First-principles data

Task: estimate the r²SCAN result for Ca4Mg3H14 (P-62m) (remark: signs depend on the cell's orientation).
Answer: clamped-ion electro-optic coefficient r11 0.16 pm/V